- ordered CdSn₀.₅Ge₀.₅P₂ [I4̄], (100) in-plane biaxial strain of +2.4%: LDA average volume per atom 23.4 Å3/atom
- Pt1 Ta2 [I4/mcm]: MS-PBEl formation energy -0.49 eV atom⁻¹